formula	symmetry	functional	remark	energy of mixing from InGaZnO4 and InScZnO4 in the R3m structure [meV/atom]
monoclinic In₂ScGaZn₂O₈	No. 6	DFT (PBE)	doubtful: it includes the strain energy of another functional's geometry	1.503